1. clean bixbyite Y2O3(111), ligand transfer O* + Hhfac → O-H* + hfac*, which hands hfac to a top Y atom (originally bonded to 5 O), 1.94 nm² cell: r2SCAN+rVV10 reaction ZPE change, ΔZPE_rxn (product minus separated reactants) -0.03 eV